{"formula": "hexagonal InN", "case": "+1% equibiaxial strain in (0001)", "xc": "PBE+D3", "lowest optical phonon frequency at Γ (imaginary shown as negative) [cm^-1]": 79.64}